scheelite-type NaYMo₂O₈ [I-4] was studied in hybrid DFT (HSE06), where its theoretical direct gap E_g^dir equals 4.69 eV.